| Compound | Symmetry | Case | Functional | Remark | Result |
|---|---|---|---|---|---|
| cubic iron disilicide | Fm-3m, no. 225 | +0.5% equibiaxial strain in (111) | DFT-LDA | - | density of states within about 0.2 eV of the Fermi level 0.863 states/eV per atom; mean Fermi velocity 4.089 10⁵ m/s |
| monoclinic Ta2Se3 | P2_1/m, no. 11 | - | WC | - | density of states within about 0.2 eV of the Fermi level 0.434 states/eV per atom |
| tetragonal MoZrCN | P4mm, no. 99 | - | optB88-vdW | - | density of states within about 0.2 eV of the Fermi level 0.601 states/eV per atom |
| cubic chromium monosilicide | P2_13, no. 198 | +1.5% equibiaxial strain in (110) | GGA-PBEsol | doubtful: the average over energy may be far from the value at the Fermi level itself, and can even change the other way | density of states within about 0.2 eV of the Fermi level 1.083 states/eV per atom |
| 4H-silver | P6_3/mmc, no. 194 | +3% shear, axes [1-100] and [11-20] | BEEF-vdW | - | density of states within about 0.2 eV of the Fermi level 0.283 states/eV per atom; mean Fermi velocity 13.92 10⁵ m/s; energy relative to the unstrained cell 0.868 meV/atom; shear stress 0.636 GPa |
| tetragonal Ti3MoRu3Co | P4mm, no. 99 | - | r²SCAN | - | density of states within about 0.2 eV of the Fermi level 0.402 states/eV per atom; spin polarisation near the Fermi level 17.92 %; shear modulus (Hill average) 107.2 GPa; Young's modulus (Hill average) 277.9 GPa; elastic constant C11 389.8 GPa; elastic constant C12 131.6 GPa |
| monoclinic Ni3In2Te2 | C2/m, no. 12 | +1% equibiaxial strain in (100) | vdW-DF-C09 | - | density of states within about 0.2 eV of the Fermi level 0.516 states/eV per atom; energy relative to the unstrained cell 1.669 meV/atom; mean in-plane stress, positive in tension 1.183 GPa |
| hexagonal Fe3In | P6_3/mmc, no. 194 | 120° spin structure | rev-vdW-DF2 | - | density of states within about 0.2 eV of the Fermi level 1.464 states/eV per atom; largest spin moment on one atom 1.999 μB; energy relative to the parallel start 275.5 meV per Fe atom |